Calculated properties

DFT (r2SCAN) gives PtRh$_{3}$Mn$_{4}$ (P4/mmm, #123) a total magnetic moment per atom of 0.0 Bohr magnetons per atom. DFT (PBEsol) predicts that V$_{2}$Ta$_{2}$TiC$_{4}$As (P6$_{3}$/mmc, #194) has a total magnetic moment per atom of 0.0 Bohr magnetons per atom.